First-principles data

With DD-r2SCAN, we obtain for the Nb_Zr-C_O complex in monoclinic zirconium oxide [#14] (in its lowest form at each charge) (remark: not checked against measurements) an Ω_rel for q = -1 with E_F at the valence-band maximum of 3.0 Å3, a trace of the relaxation volume tensor for q = -1, E_F at the CBM of 2.7 Å3, a dΔE_f/dε for (001) in-plane biaxial strain (positive in tension), q = -1, ε_F = 0 at the VBM of -17 meV/% and a dE^f/dε under [100] uniaxial tension, charge state -1, E_F = E_V of -53 meV/%.

With r2SCAN meta-GGA, we obtain for the Mg_Si-C_N complex in beta-trisilicon tetranitride (in its lowest form at each charge) (remark: not checked against measurements) an Ω_rel for q = -1 with E_F at the valence-band maximum of 9.9 Å3, a trace of the relaxation volume tensor for q = -1, E_F at the CBM of 7.6 Å3, a dΔE_f/dε for (001) in-plane biaxial strain (positive in tension), q = -1, ε_F = 0 at the VBM of -379 meV/%, a lowest slope of formation energy vs. tensile strain among defect orientations, uniaxial stress along [100], charge -1, Fermi level at the valence band maximum of -150 meV/% and a max. dE_f/dε over orientations (uniaxial stress ∥ [100], tensile ε > 0, q = -1, E_F = E_VBM) of -59 meV/%.

With HSE06 hybrid DFT, we obtain for the Va_Be-Zn_Be complex in bromellite (beryllia) (in the lowest form on its migration path) (remark: a rival form or path lies close; not checked against measurements) an Ω_rel for q = -2 with E_F at the valence-band maximum of 14.1 Å3 and a trace of the relaxation volume tensor for q = -2, E_F at the CBM of -1.9 Å3.